Calculated properties

Hg5S3Te2 (space group Imm2) / DFT-LDA / theoretical Eg: 0.00 eV
rhombohedral AlGa2Y4 (space group #166), constrained to the Ca4Ga2Al lattice / DFT (r2SCAN) (remark: doubtful) / electron-phonon resistivity at 300 K: 239.6 μΩ cm